rhombohedral potassium tetrahydroborate (KBH₄) (R3̄m, No. 166) by r²SCAN shifted to the HSE06 gap → refractive index n (λ → ∞) 1.51, ε_inf 2.29, real refractive index (589 nm) 1.53, birefringence Δn at long wavelengths 0.004, birefringence at a wavelength of 589 nm 0.004, Abbe no. 51 [experiment: KBH4 (Fm-3m): refractive index 1.494]
monoclinic C₉H₁₈N₂O₄ (P2₁, No. 4) by r²SCAN+rVV10 shifted to the HSE06 gap → refractive index n (λ → ∞) 1.55, ε_inf 2.41, real refractive index (589 nm) 1.57, birefringence Δn at long wavelengths 0.049, birefringence at a wavelength of 589 nm 0.051, Abbe no. 59
triclinic KIr(HF₂)F₄ (P1, No. 1) by r²SCAN shifted to the HSE06 gap → refractive index n (λ → ∞) 1.54, ε_inf 2.38, real refractive index (589 nm) 1.57, birefringence Δn at long wavelengths 0.112, birefringence at a wavelength of 589 nm 0.121, lowest photon energy with direct absorption coefficient α_dir ≥ 1 μm⁻¹ 2.50 eV
rhombohedral NaLi₂CeCl₆ (R3, No. 146) by r²SCAN+U shifted to the HSE06 gap → refractive index n (λ → ∞) 1.63, ε_inf 2.65, real refractive index (589 nm) 1.64, birefringence Δn at long wavelengths 0.009, birefringence at a wavelength of 589 nm 0.010, Abbe no. 60